At the r2SCAN ΔSCF on r2SCAN+rVV10 geometries level, a C atom (bonded to 3 H and C; C-C 1.53 Å) of intact adsorbed ZnEt2 on Mo(110) (clean surface) (θ = 0.89 nm⁻²) (remark: not checked against measurements; at best metastable, as a reacted form is lower) shows an initial-state part of the C 1s shift (relative to C bonded to 3 H and C in gaseous ZnEt2, after adding the adsorbate-free surface's work function) of 0.57 eV.

At the r2SCAN ΔSCF on r2SCAN+rVV10 geometries level, a C atom (bonded to H, C and N; 4.3 Å above the adsorbate-free surface's top heavy atom) of intact adsorbed imidazole on clean TiN(100) slab (θ = 0.86 nm⁻²) (remark: not checked against measurements) shows an initial-state part of the C 1s shift (relative to C bonded to H, C and N in gaseous imidazole, 1.37 and 1.37 Å from its heavy neighbours, after adding the adsorbate-free surface's work function) of 1.17 eV.